| compound | symmetry | system | method | remark | result | measured |
|---|---|---|---|---|---|---|
| 4H-SiC | P6_3mc | V_Si-V_Si, on the quasi-cubic site of Si and the quasi-cubic site of Si, net spin 3 μB at charge -1 and 4 μB at charge -2 | DFT (r2SCAN) | the same atoms are lower as another defect; the spin is unsure; the pair isn't bound at some charges; this method missed its lab check | (2−/−) thermodynamic transition level above the valence band edge 1.29 eV; (2−/−) thermodynamic transition level below the conduction band edge 1.32 eV | - |
| indium gallium zinc oxide (InGaZnO4) | P2/m | V_In-Si_Ga, with its cations ordered, in its lowest form at each charge | HSEsol | not checked against measurements | (2−/−) thermodynamic transition level above the valence band edge 1.14 eV; pressure coefficient of ε(-1/-2) − EV -4 meV/GPa; pressure dependence of the (-1/-2) level depth below EC, d(EC − ET)/dP 27 meV/GPa | - |
| hexagonal La2O3 | P-3m1 | Si_La, in its lowest form at each charge | hybrid DFT (HSE06) | not checked against measurements | (−/+) thermodynamic transition level above the valence band edge 4.70 eV; pressure coefficient of ε(+1/-1) − EV 21 meV/GPa; pressure dependence of the (+1/-1) level depth below EC, d(EC − ET)/dP -16 meV/GPa | - |
| rutile SnO2 | P4_2/mnm | Zn_Sn | r2SCAN with HSE06 band edges + a polaron self-interaction correction | may be too deep; the host's gap may be too narrow; the carriers probably lie mostly on the host's atoms | (2−/−) thermodynamic transition level above the valence band edge 1.65 eV; (2−/−) thermodynamic transition level below the conduction band edge 1.21 eV | - |
| alpha-Al2O3 | R-3c | N on O's site | DD-RSH-CAM | the host's gap may be too wide; this method missed its lab check | (−/0) thermodynamic transition level above the valence band edge 4.36 eV; (−/0) thermodynamic transition level below the conduction band edge 5.62 eV | - |
| beta-Si3N4 | P63/m | interstitial Rh, net spin 2 μB at charge +1 and 1 μB at charge 0 | hybrid DFT (HSE06) | - | (0/+) thermodynamic transition level above the valence band edge 3.13 eV; (0/+) thermodynamic transition level below the conduction band edge 2.63 eV | - |
| vacancy of Mo beside an adatom of H in free-standing monolayer 2H-MoS2 | - | - | dielectric-dependent range-separated hybrid r2SCAN | such values missed their lab check | (0/+) thermodynamic transition level above the valence band edge 0.72 eV; (0/+) thermodynamic transition level below the conduction band edge 2.04 eV; ε(+1/0) vs. vacuum -5.94 eV; (−/0) thermodynamic transition level above the valence band edge 1.60 eV; (−/0) thermodynamic transition level below the conduction band edge 1.16 eV; ε(0/-1) vs. vacuum -5.06 eV | - |
| diamond cubic Si | - | Cl_i-Sb_Si, net spin 1 μB at charge +1 and 0 μB at charge 0, in a metastable form at charge +1 | HISS | it has rearranged away from the named sites; one charge is never the lowest (negative U); the pair isn't bound at some charges; this method missed its lab check | (0/+) thermodynamic transition level above the valence band edge 0.66 eV; (0/+) thermodynamic transition level below the conduction band edge 0.76 eV | - |
| N_O in amorphous In-Ga-Zn-O (In:Ga:Zn = 1:4:1) | - | at an O site originally bonded to Ga at 1.82 Å, Ga at 2.03 Å, Ga at 2.18 Å, In at 2.34 Å | hybrid DFT (HSE06) | a learned potential made the glass; not checked against measurements, and a related check on crystals missed; one site in one model | (−/+) thermodynamic transition level above the valence band edge 1.67 eV | - |
| Hf on S's site in free-standing monolayer 2H-WS2 | - | - | hybrid DFT (HSE06) | the carrier is lower when delocalised; such values missed their lab check | (−/0) thermodynamic transition level above the valence band edge 2.74 eV; (−/0) thermodynamic transition level below the conduction band edge -0.38 eV; ε(0/-1) vs. vacuum -3.37 eV | - |
| ordered Ge0.25Si0.75 | P-4m2 | As_i, an ordered alloy | DD-RSH-CAM | a lower state may be missing; a charge may not be stable; this method missed its lab check | (0/+) thermodynamic transition level above the valence band edge 0.41 eV; (0/+) thermodynamic transition level below the conduction band edge 0.48 eV; (−/0) thermodynamic transition level above the valence band edge 0.56 eV; (−/0) thermodynamic transition level below the conduction band edge 0.33 eV | - |
| InAl7N8 | Cm | C on Al's site, an ordered alloy, on the 4b site with 4 N neighbours at a mean 1.89 Å | G0W0 from r2SCAN + r2SCAN relaxation energies | the host's gap may be too narrow; not converged with the cell's size; not checked against measurements | (0/+) thermodynamic transition level above the valence band edge 3.63 eV; (−/0) thermodynamic transition level above the valence band edge 4.10 eV | - |
| HfZrO4 | Pc | vacancy of O, on the O site with 2 Hf + 1 Zr neighbours at a mean 2.11 Å, net spin 0 μB at charge +2 and 1 μB at charge +1 | DD-r2SCAN | - | (+/2+) thermodynamic transition level above the valence band edge 4.10 eV; (+/2+) thermodynamic transition level below the conduction band edge 2.23 eV | - |
| wurtzite GaN | P63mc | interstitial Ga, net spin 0 μB at charge +3 and 1 μB at charge +2 | DFT (r2SCAN) | this method missed its lab check | (2+/3+) thermodynamic transition level above the valence band edge 1.35 eV; (2+/3+) thermodynamic transition level below the conduction band edge 1.01 eV | - |
| zinc-blende GaAs | F-43m | Sn on As's site, in its lowest form at each charge | DD-r2SCAN | - | (−/0) thermodynamic transition level above the valence band edge 0.23 eV; pressure coefficient of ε(0/-1) − EV 0 meV/GPa; pressure dependence of the (0/-1) level depth below EC, d(EC − ET)/dP 114 meV/GPa | GaAs (F-43m): defect level above the valence band 171 meV (for Sn, acceptor) |
| ordered Sc0.125Al0.875N | Cm | P_i, an ordered alloy | r2SCAN with HSE06 band edges | a lower state may be missing; the guest may have taken a host atom's site; an unsure finite-size correction; the host's gap may be too narrow | (3+/5+) thermodynamic transition level above the valence band edge 1.31 eV; (3+/5+) thermodynamic transition level below the conduction band edge 4.03 eV | - |
| cuprite Cu2O | - | Ti_Cu | r2SCAN with HSE06 band edges + a hydrogenic model with r2SCAN's band mass | spin-orbit coupling matters here, and is left out; less sure for a partly filled d or f shell; this method missed its lab check | (0/+) thermodynamic transition level above the valence band edge 1.88 eV; (0/+) thermodynamic transition level below the conduction band edge 0.15 eV | - |
| cubic AlP | - | Mg_i | HSE06 + a hydrogenic model with r2SCAN's band mass | a lower state may be missing; this method missed its lab check | (+/2+) thermodynamic transition level above the valence band edge 2.08 eV; (+/2+) thermodynamic transition level below the conduction band edge 0.20 eV; (0/+) thermodynamic transition level above the valence band edge 2.23 eV; (0/+) thermodynamic transition level below the conduction band edge 0.05 eV | - |
| C | Fd-3m | B on C's site next to Si on C's site, in its lowest form at each charge | DFT (r2SCAN) | the pair may not be bound | (−/0) thermodynamic transition level above the valence band edge 1.09 eV; pressure coefficient of ε(0/-1) − EV 2 meV/GPa; pressure dependence of the (0/-1) level depth below EC, d(EC − ET)/dP 3 meV/GPa | - |
| bixbyite In2O3 | - | Ir_In, on the 8a site with 6 O neighbours at a mean 2.18 Å | DD-RSH-CAM | a lower state may be missing; spin-orbit coupling matters here, and is left out; less sure for a partly filled d or f shell; the host's gap may be too wide | (+/2+) thermodynamic transition level above the valence band edge 1.80 eV; (+/2+) thermodynamic transition level below the conduction band edge 1.87 eV; (0/+) thermodynamic transition level above the valence band edge 2.83 eV; (0/+) thermodynamic transition level below the conduction band edge 0.85 eV | - |
| B substitutional at the S site of freestanding single-layer 1T-SnS2 | - | - | hybrid DFT (HSE06) | the same atoms are lower as another defect; such values missed their lab check | (+/2+) thermodynamic transition level above the valence band edge 0.41 eV; (+/2+) thermodynamic transition level below the conduction band edge 2.11 eV; ε(+2/+1) vs. vacuum -7.03 eV; (−/+) thermodynamic transition level above the valence band edge 1.63 eV; (−/+) thermodynamic transition level below the conduction band edge 0.90 eV; ε(+1/-1) vs. vacuum -5.82 eV | - |
| zinc-blende GaP | F-43m | P_Ga, in its lowest form at each charge | DFT (r2SCAN) | not checked against measurements | (+/2+) thermodynamic transition level above the valence band edge 0.76 eV; pressure coefficient of ε(+2/+1) − EV 13 meV/GPa; pressure dependence of the (+2/+1) level depth below EC, d(EC − ET)/dP -32 meV/GPa | - |
| AlSb | F-43m | Co on Al's site | r2SCAN+rVV10 with HSE06 band edges | spin-orbit coupling matters here, and is left out; less sure for a partly filled d or f shell; a charge may not be stable; this method missed its lab check | (2−/−) thermodynamic transition level above the valence band edge 1.66 eV; (2−/−) thermodynamic transition level below the conduction band edge 0.09 eV | - |
| Mo-substitutional Os in freestanding ML 2H-MoTe2 | - | - | r2SCAN+rVV10 | such values missed their lab check | (−/0) thermodynamic transition level above the valence band edge 1.13 eV; (−/0) thermodynamic transition level below the conduction band edge 0.04 eV; ε(0/-1) vs. vacuum -3.94 eV | - |
| Ge4Se3S | P-1 | Zr on Ge's site, an ordered alloy, on the 2i site with 1 S + 2 Se neighbours at a mean 2.53 Å | G0W0 from r2SCAN + r2SCAN+rVV10 relaxation energies | a lower state may be missing; less sure for a partly filled d or f shell; not converged with the cell's size; not checked against measurements | (+/2+) thermodynamic transition level above the valence band edge 0.69 eV | - |
| m-HfO2 | - | Mg_Hf-C_O, in its lowest form at each charge | DD-r2SCAN | not checked against measurements | (+/2+) thermodynamic transition level above the valence band edge 3.77 eV; pressure coefficient of ε(+2/+1) − EV -9 meV/GPa; pressure dependence of the (+2/+1) level depth below EC, d(EC − ET)/dP 17 meV/GPa | - |
| zinc-blende InSb | F-43m | interstitial Mg | DD-RSH-CAM + a hydrogenic model with r2SCAN's band mass | an unsure finite-size correction; a lower state may be missing; spin-orbit coupling matters here, and is left out; this method missed its lab check | (+/2+) thermodynamic transition level above the valence band edge 0.44 eV; (+/2+) thermodynamic transition level below the conduction band edge 0.00 eV; (0/+) thermodynamic transition level above the valence band edge 0.44 eV; (0/+) thermodynamic transition level below the conduction band edge 0.00 eV | - |
| HfSiO4 | I4_1/amd | Bi_Hf, in its lowest form at each charge | DFT (r2SCAN) | not checked against measurements | (0/+) thermodynamic transition level above the valence band edge 1.12 eV; pressure coefficient of ε(+1/0) − EV 37 meV/GPa; pressure dependence of the (+1/0) level depth below EC, d(EC − ET)/dP -12 meV/GPa | - |
| Re on Se's site in free-standing monolayer 2H-WSe2 | - | - | hybrid DFT (HSE06) | such values missed their lab check | (0/+) thermodynamic transition level above the valence band edge -0.01 eV; (0/+) thermodynamic transition level below the conduction band edge 2.09 eV; ε(+1/0) vs. vacuum -5.49 eV; (−/0) thermodynamic transition level above the valence band edge 1.87 eV; (−/0) thermodynamic transition level below the conduction band edge 0.21 eV; ε(0/-1) vs. vacuum -3.61 eV | - |
| yttrium adatom on a single layer of InSe in vacuum, with no substrate | - | - | dielectric-dependent range-separated hybrid r2SCAN | such values missed their lab check | (+/2+) thermodynamic transition level above the valence band edge 0.61 eV; (+/2+) thermodynamic transition level below the conduction band edge 2.57 eV; ε(+2/+1) vs. vacuum -6.33 eV | - |
| ZrO2 | P42/nmc | N on O's site | G0W0 from r2SCAN + r2SCAN relaxation energies | the host's gap may be too narrow; not converged with the cell's size; not checked against measurements | (+/2+) thermodynamic transition level above the valence band edge 2.21 eV; (−/+) thermodynamic transition level above the valence band edge 2.42 eV | - |
| Sb on Sn's site in free-standing monolayer SnS (puckered) | - | - | r2SCAN+rVV10 | such values missed their lab check | (−/+) thermodynamic transition level above the valence band edge 1.27 eV; (−/+) thermodynamic transition level below the conduction band edge 0.60 eV; ε(+1/-1) vs. vacuum -3.69 eV | - |